First-principles data

* cubic diamond (carbon), substitutional Ca (Ca_C), defect charge q = 0, n_def = 1 × 10^20 cm^-3, T = 300 K, RTA solution: r2SCAN + T-matrix and Boltzmann transport (remark: this method missed its lab check; rough, as its electronic state depends on the k-points; sensitive to a small gap between the defect's levels) phonon frequency (below which 50% of the heat is carried) 4.7 THz, phonon mean free path (below which 50% of the heat is carried) 1300 nm